First-principles data

We ran G0W0 with spin-orbit coupling on KZnP (space group P63/mmc) and found that its calculated Eg is 1.98 eV. We ran phonons alone in PBEsol, at 300 K on Mg4HgIn (space group P4/mmm) and found that its electronic mean free path ℓ at T = 300 K is 13.4 nm. We ran Boltzmann equation in PET-MAD, on a structure that the potential relaxed and DFT didn't on inverse perovskite Sr3GeO (space group Pnma, No. 62) (temperature: 300) and found that its ratio of coherences' conductivity κC to total lattice thermal conductivity at 300 K (Boltzmann equation, machine-learned force field) is 13 %, its four-phonon scattering rate normalized to the total rate for heat-carrying phonons at 300 K (BTE with MLP force constants) is 10 % and its Λ at κ_cum/κL = 0.5 (MLP-based phonon BTE, 300 K) is 9.9 nm. When ZnGeSbP (space group Pna21) is calculated with r2SCAN+rVV10, the mh* along the heaviest direction is 0.63 m₀, the vertical energy spacing from the valence band edge to the next band below is 0.02 eV, the smallest vertical gap to the next band up among states near the conduction band edge is 0.14 eV, the minimum energy spacing between the highest and second-highest valence bands near the band edge is 0.01 eV, the absolute CBM offset between spin channels is 0.00 eV and the abs(Ev↑ − Ev↓) is 0.00 eV. We ran r²SCAN on ScRu2Al intermetallic (space group Fm-3m, No. 225) and found that its volume is 14.7 Å3/atom. We ran optB86b-vdW on MgInS2Br (space group R-3m, No. 166) and found that its magnetic moment per atom is 0.00 μB/atom. We ran r²SCAN on V2B2P (space group P-6m2, No. 187) and found that its volumetric mass density is 5.23 g/cm^3, its cohesive energy Ec is 5.88 eV per atom and its density of states at the Fermi level is 0.452 per eV per atom. We ran r2SCAN+rVV10 on the rubidium yttrium oxide RbYO2 (space group P6_3/mmc, No. 194) and found that its volumetric mass density is 5.09 g/cm^3, its decomposition energy ΔEd (compound minus competing phases) is -135 meV/atom and its cohesive energy Ec is 5.74 eV per atom.